At the r2SCAN meta-GGA level, polar orthorhombic (Pca21) Hf0.5Zr0.5O2 with Ge on 6.25% of the cation sites and uncompensated vacancies on 3.12% of the O sites (stress-free, one quasi-random Hf15Zr15Ge2O62 cell) (remark: not checked against measurements) shows a one third of the trace of the static dielectric tensor at fixed strain of 24.4, a ⟨ε∞⟩ of 4.91, a static dielectric constant along the long a axis at fixed strain of 22.9, a κ along b (static, fixed strain) of 24.6 and a static dielectric tensor component ε33 at fixed strain, with 3 along the polar axis c of 25.7.
According to r²SCAN ΔSCF on r²SCAN+rVV10 geometries, a surface Mo atom (bonded to 10 Mo, and to F of the adsorbate; level with the adsorbate-free surface's top heavy atom; one of 2 alike) beside reacted HF (split into F (on Mo) and H (on Mo)) on bare Mo(110) (coverage 0.89 per nm²) (remark: its lab check passed, but had no case like this; other products may be lower) has a Mo 3d5/2 core-level binding energy relative to EF (calibrated against one experimental peak) of 227.80 eV, a Mo 3d5/2 core-level shift with respect to the substrate line of -0.10 eV, a Mo 3d5/2 XPS shift due to initial-state effects, measured from the substrate's own peak of 0.10 eV and a relaxation contribution to the Mo 3d5/2 chemical shift with respect to the substrate peak of -0.20 eV.
According to LAK + Boltzmann transport with a constant mean free path, hexagonal BeZrSi [P6_3/mmc, No. 194] (r2SCAN structure) (remark: the same calculation in r2SCAN missed its lab check) has an ordinary Hall effect (OHE) coefficient in a weak a-axis magnetic field at 295 K (negative for electrons) of -1.91 ×10⁻¹⁰ m³/C, a 295 K low-field ordinary Hall coefficient (B along c, electrons negative, holes positive) of -22.7 ×10⁻¹⁰ m³/C and a low-field ordinary Hall constant at 295 K, averaged over field directions (positive if hole-like) of -8.83 ×10⁻¹⁰ m³/C.
According to DFT (PBEsol), non-crystalline Mo54Si36C10 (melt-quenched) (remark: a learned potential made the glass) has a typical C–C nearest-neighbor distance of 3.12 Å, a characteristic distance from C to its nearest Si neighbour of 2.75 Å, a characteristic distance from C to its nearest Mo neighbour of 2.07 Å, a typical Si–Si nearest-neighbor distance of 2.47 Å, a characteristic distance from Si to its nearest Mo neighbour of 2.46 Å and a typical Mo–Mo nearest-neighbor distance of 2.71 Å.
At the ωB97M-V//ωB97X-D3(BJ) level, the gas-phase dissociative ionization e⁻ + InH2(OEt) → InH2⁺ + OEt + 2 e⁻ (remark: not checked against measurements; a structure keeps a stray imaginary mode) shows a reaction threshold energy from thermochemistry at 0 K of 9.94 eV.
According to DFT (PBEsol), tetragonal indium bismuthide [P4/nmm, No. 129] (r2SCAN structure) (remark: without dispersion, so weakly bound layers or chains may lie too far apart) has a Fermi velocity averaged over the Fermi surface of 7.40 ×10⁵ m/s.
According to CCSD(T)//ωB97X-D3(BJ), gaseous WFCl2 (name: dichlorofluorotungsten) (remark: not checked against measurements) has a vertical IE of 8.59 eV and a vertical electron affinity (VEA) of 1.43 eV.
According to rev-vdW-DF2, Al(hfac) adsorbed on Al-terminated θ-CuAl2(001) (hfac: hexafluoroacetylacetonate) has a shortest adsorbate-to-substrate Al–Cu bond distance of 2.64 Å, a minimum Al-Al bond length between adsorbate and surface of 2.69 Å, a shortest adsorbate-to-substrate O–Al bond distance of 1.87 Å, a shortest adsorbate-to-substrate C–Al bond distance of 2.18 Å, a length of the longest Al-O bond within the adsorbed species of 1.95 Å and a length of the longest O-C bond within the adsorbed species of 1.47 Å.
At the PBEsol on r²SCAN geometries level, interstitial Ti in amorphous Ta4N (relaxed from the largest voids, mean over sites) (remark: the same calculation in r2SCAN missed its lab check; a learned potential made the glass; single hops understate the barrier to diffusion) shows a lowest hopping barrier (single jump) of 2.24 eV and an insertion energy at the transition state of the easiest hop, with respect to bulk Ti of 1.89 eV.
According to PBE0-D3(BJ) on r²SCAN+rVV10 geometries, the reaction Si-N + HCl → Si-Cl + H-N of one molecule with one Si-N bond in amorphous SiOCN with 11% H (modelled as Si40O40N18C10H14) (at one 1.72 Å bond picked for a low transition state, with the attacked Si bonded to 1 O and 3 N, and the leaving N to 1 H and 2 Si at angles of 116° and 116° to the bond) (remark: the glass is a bond-switching model) has a theoretical electronic gap of the cell at k = 0 before the gas molecule enters of 6.04 eV and a theoretical cell bandgap at the Γ point with the molecule adjacent, prior to reaction of 6.05 eV.
At the r²SCAN+rVV10//rev-vdW-DF2 level, CH3C(CH2)(CH3)N adsorbed on Si-terminated tetragonal MoSi2(112) precovered with 16.9 Si per nm² (1.24 nm² cell) (remark: the same calculation in rev-vdW-DF2 missed its lab check on clean surfaces; the surface itself rearranges; the layer rearranges into a lower form than its reference) shows a ΔE_form with CH4, NH3 and H2 gases as the energy reference of 1.61 eV and a change in adsorption energy relative to the clean surface (positive = weaker binding) of -0.55 eV.
At the r²SCAN+rVV10 level, wurtzite GaN with La on 33.3% of the cation sites (stress-free, one quasi-random Ga32La16N48 cell) shows a Bader charge of Ga (average) of 1.59 e, a Bader charge of La (average) of 1.83 e and a Bader charge of N (average) of -1.67 e.
According to DFT (PBEsol), ThCr2Si2-type Co2ScSi2 (remark: not checked against measurements) has a product of bulk resistivity and electron mean free path for current along a, with constant mean free path of 17.1 ×10⁻¹⁶ Ω m², a (ρ₀λ)_c, constant mean free path of 10.1 ×10⁻¹⁶ Ω m² and a (ρ₀λ)_avg, average over transport directions, constant mean free path of 13.9 ×10⁻¹⁶ Ω m².
According to PBE0-D3(BJ)//ωB97X-D3(BJ), the gas-phase dissociation RhCp(CO)(PMe3) → Rh(CO)(PMe3) + Cp (remark: not checked against measurements) has a ΔE_diss(0 K) of 3.69 eV.
According to rev-vdW-DF2, CH2NH2(ads) → CH2(ads) + NH2(ads) on TaSi2(10-12) with Si termination (remark: not checked against measurements; the surface itself rearranges) has a reaction energy relative to isolated adsorbed species, without coadsorbate interactions of -0.76 eV.
At the r2SCAN meta-GGA level, the P21/c monoclinic phase of HfO2 with Gd dopants at 6.25% of cation sites and charge-neutralizing O vacancies at 1.56% of sites (clamped to the polar phase's (111) plane at +1% biaxial strain, in its own lowest orientation, one quasi-random Hf30Gd2O63 cell) (remark: not checked against measurements; the monoclinic phase is strongly distorted) shows a shortest lattice parameter of the pseudocubic cell of 5.098 Å, an intermediate axis length of the pseudocubic unit cell of 5.211 Å and a pseudocubic long-axis length of 5.447 Å.